Sn2SbTe (R-3m, rhombohedral)
functional: r²SCAN
remark: on (0001)
r2SCAN-calculated potential of zero charge (PZC): 0.25 V
area-specific electrochemical double-layer capacitance at the r2SCAN level: 13.0 μF/cm²